Computed values

I-covered Pt(111) at a coverage of 5.0 I atoms/nm², starting from the clean surface, lateral cell area of 0.80 nm² / r2SCAN+rVV10 (remark: from a provisional projection; r2SCAN+rVV10's magnetism here may be an artefact) / initial-state average ICOHP of the back bonds to Pt left unbroken, for surface Pt that gains 1 added I neighbors: -1.08 eV / mean ICOHP per intact Pt–Pt back bond in the modified surface, surface Pt carrying 1 added I: -1.04 eV